Simulation summary

[r2SCAN] Zr6FeTe2 (P-62m, no. 189): middle principal plasma frequency normalised by the highest = 0.37, solar absorptance of a flat surface = 44 %, visible light transmittance of a film 10 nm thick = 22 %, −Re(ε)/Im(ε) at a wavelength of 633 nm = 0.00, reflectance at 633 nm = 54 %, reflectance difference between polarizations at 633 nm = 6 points